Calculated properties

Q: What does r²SCAN give for La3In4Al2 (space group C2/m)?
A: The average Bader charge of La is 1.28 e, the average Bader charge of In is -0.99 e and the average Bader charge of Al is 0.07 e.

Q: What does r²SCAN give for HfMn4Ni15 (space group P4/mmm)?
A: The average Bader charge of Hf is 1.58 e, the average Bader charge of Mn is 0.68 e and the average Bader charge of Ni is -0.29 e.

Task: estimate the r²SCAN+rVV10 result for K3LiU2Se6 (space group C2/m).
Answer: average Bader charge of K 0.80 e, average Bader charge of Li 0.92 e, average Bader charge of U 1.98 e and average Bader charge of Se -1.21 e

Q: What does r²SCAN+rVV10 give for LaGaBi2 (space group P4/mmm)?
A: The average Bader charge of La is 1.41 e, the average Bader charge of Ga is -0.25 e and the average Bader charge of Bi is -0.58 e.

Q: What does r²SCAN+rVV10 give for La2BeSb4 (space group P-4m2)?
A: The average Bader charge of La is 1.50 e, the average Bader charge of Be is 1.31 e and the average Bader charge of Sb is -1.08 e.

Task: estimate the r²SCAN result for antiperovskite Mn3IrN (space group Pm-3m).
Answer: average Bader charge of Mn 1.02 e, average Bader charge of Ir -1.46 e and average Bader charge of N -1.59 e

Q: What does r²SCAN give for LaCo4Sn12 (space group Im-3)?
A: The average Bader charge of La is 1.38 e, the average Bader charge of Co is -0.53 e and the average Bader charge of Sn is 0.06 e.

Q: What does r²SCAN+U give for Tutton's salt K2Fe(SO4)2·6H2O?
A: The average Bader charge of K is 0.90 e, the average Bader charge of Fe is 1.54 e, the average Bader charge of H is 0.64 e, the average Bader charge of S is 4.06 e and the average Bader charge of O is -1.37 e.

Task: estimate the r²SCAN+rVV10 result for Ba2MgAu3Sb4 (space group P-4m2).
Answer: average Bader charge of Ba 1.33 e, average Bader charge of Mg 1.55 e, average Bader charge of Au -0.79 e and average Bader charge of Sb -0.46 e

Q: What does r²SCAN give for LiRuF5 (space group C2/c)?
A: The average Bader charge of Li is 0.93 e, the average Bader charge of Ru is 2.24 e and the average Bader charge of F is -0.63 e.

Task: estimate the r²SCAN+rVV10 result for LaAuSnTe3 (space group P21/m).
Answer: average Bader charge of La 1.69 e, average Bader charge of Au -0.32 e, average Bader charge of Sn 0.78 e and average Bader charge of Te -0.72 e

Task: estimate the r²SCAN result for YSc2Pt (space group Immm).
Answer: average Bader charge of Y 1.34 e and average Bader charge of Pt -2.78 e

Task: estimate the r²SCAN result for distorted perovskite SrHfS3.
Answer: average Bader charge of Sr 1.56 e, average Bader charge of Hf 2.26 e and average Bader charge of S -1.27 e

Task: estimate the r²SCAN result for Cr2Sb3 (space group C2/m).
Answer: average Bader charge of Cr 0.70 e and average Bader charge of Sb -0.47 e

Q: What does r²SCAN give for Ru3AlSi2 (space group P4/mmm)?
A: The average Bader charge of Ru is -1.26 e, the average Bader charge of Al is 2.10 e and the average Bader charge of Si is 0.84 e.

Q: What does r²SCAN give for RbTl2Al3F12 (space group R-3m)?
A: The average Bader charge of Rb is 0.91 e, the average Bader charge of Tl is 0.91 e, the average Bader charge of Al is 2.64 e and the average Bader charge of F is -0.89 e.